Computed values

At the r2SCAN+rVV10 level, Ag4Zn3 (I4/mmm, tetragonal) shows a formation enthalpy of -0.03 eV atom⁻¹.
At the vdW-DF3-opt2 level, Sb8Te3 (R-3m, rhombohedral) shows a mass per unit volume of 6.45 g/cm^3, an energy relative to competing phases of 6 meV atom⁻¹ and an electronic DOS g(E_F) of 0.07 per eV per atom.
At the DFT-r2SCAN level, PuCoSi2 (P21/m, monoclinic) shows a maximum atomic magnetic moment μ_max of 4.79 μ_B, a J_s of 0.00 T, a modulus of the electron spin polarization P(E_F) of 0.00 % and an energy of the lowest non-ferromagnetic order relative to the ferromagnetic state of -48 meV per magnetic atom.
According to DFT-r2SCAN, the (110) face of Cs2SiS3 (C2/m, monoclinic) has a surface energy σ of 0.19 J/m^2.
At the r2SCAN, against HSE06's band edges level, the Ni(i) defect in Sr4HfO6 (R-3c, rhombohedral) shows an E_C − E_D of 2.32 eV and a depth ΔE of the deepest defect level from the closer of E_c and E_v of 2.32 eV.
At the DFT-r2SCAN level, the (010) face of sillimanite (Al2SiO5) (on: cation) shows a ΔE_ads(H2O) at a metal/metalloid cation site of -1.04 eV, a ΔE_ads(NH3) at a metal/metalloid cation site of -1.37 eV and a H2O adsorption energy minus NH3 adsorption energy on a metal/metalloid cation of 0.33 eV.
According to r2SCAN+rVV10, orthorhombic palladium disulfide has a G of 27 GPa and a Young's modulus of elasticity of 69 GPa.
At the DFT-r2SCAN level, LuScN2 (R-3m, rhombohedral) shows a V/N of 12.4 Å^3/atom.
At the r2SCAN+rVV10, against HSE06's band edges level, the Mn(i) defect in rhenium ditelluride (ReTe2) (P-1, triclinic) shows an E_C − E_D of 0.27 eV and a depth ΔE of the deepest defect level from the closer of E_c and E_v of 0.27 eV.
At the the study of adsorption in HSE06 (starting from r2SCAN's structures) level, the (130) surface of Ta4GaC2 (Cmcm) shows a H adsorption energy (HSE06) of -1.23 eV, a Cl adsorption energy (HSE06) of -2.30 eV and a hydrogen adsorption energy minus chlorine adsorption energy with the HSE06 hybrid functional of 1.07 eV.
At the r2SCAN+rVV10 level, Sc2Co3Si (P63/mmc, hexagonal) shows a magnetic moment of 0.00 μB per atom.
According to DFT-r2SCAN, the B(i) defect in Zr6O2N (Pnnm, orthorhombic) has an interstitial boron binding energy of 0.55 eV, a volume change on inserting one B atom of 6.8 Å³ and a change in total magnetization of the cell upon insertion of one B atom of 0.00 μ_B.